PBE gives Co3IrSi4 (space group R3) ((0001) biaxial strain, ε = -2%) an energy relative to the unstrained cell of 11.75 meV/atom and a mean in-plane stress, positive in tension of -8.123 GPa.